Ni [Fm-3m], {100}-microfaceted close-packed step (A step) on the (111) surface, obtained from the unreconstructed stepped (557) surface with single-layer steps and 12.0 Å terraces / LDA on rescaled PBEsol geometries (remark: such dipoles came out smaller than the few measured ones) / step-induced dipole moment μ per edge repeat (μ > 0 lowers the work function): 0.135 D
Pt [Fm-3m], {100}-microfaceted close-packed step (A step) on the (111) surface, obtained from the unreconstructed stepped (112) surface with single-layer steps and 6.4 Å terraces / RPBE on rescaled PBEsol geometries (remark: such dipoles came out smaller than the few measured ones) / step-induced dipole moment μ per edge repeat (μ > 0 lowers the work function): 0.025 D